First-principles data

[LC-ωPBE-D3(BJ)/SMD//B3LYP-D4] aqueous-phase reaction of HF₂⁻ and NH₄⁺ with the silicon cluster model Si(SiH₃)₂F-SiH₃ that breaks the Si–Si bond, microsolvated by 3 additional H2O, c(preassociated etchant) = 1 mol/L, associative path (remark: this method missed its lab check): Gibbs free energy barrier at 25 °C (largest rise from the reactants or any preceding minimum) = 102.5 kJ mol⁻¹, lg(k/s⁻¹) per bond from Eyring theory at 25 °C and c(preassociated etchant) = 1 mol/L = -5.2
[LC-ωPBE-D3(BJ)/SMD//B3LYP-D4] Si-O bond breaking by H₃PO₄(aq) plus H₃O⁺(aq) in SiO₂ modeled as a SiF₃-OSi(OH)₃ cluster, 3 additional explicit solvent waters, etchant standard state 1 mol/L, etchant pieces together from the start, second alternative route, associative (remark: this method missed its lab check): Gibbs free energy barrier at 25 °C (largest rise from the reactants or any preceding minimum) = 67.8 kJ mol⁻¹
[r²SCAN-D4/SMD//B3LYP-D4] Ge-H oxidation of the Ge model cluster Ge(GeH₃)₂(OH)-H by HO₂⁻(aq), 3 additional explicit water molecules, 1 M etchant, stepwise oxidation, alternative to the lowest pathway found (remark: this method missed its lab check; rough, as a constrained structure stands in for a saddle; ωB97M-V's barriers for Ge and SiGe are far above those from measured etch rates): Gibbs free energy barrier at 25 °C (largest rise from the reactants or any preceding minimum) = 77.0 kJ mol⁻¹
[ωB97M-V/SMD//B3LYP-D4] the aqueous cleavage of the Si-H bond of Si-H on the dimer of a nine-atom cage cut from Si(100) and capped with H (a cluster model of silicon) by OH⁻ with N(CH3)4⁺, 3 further explicit waters, etchant at 1 mol/L, its parts already together, an alternative to the lowest path found, associative path (remark: this method missed its lab check): Gibbs free energy barrier at 25 °C (largest rise from the reactants or any preceding minimum) = 67.4 kJ mol⁻¹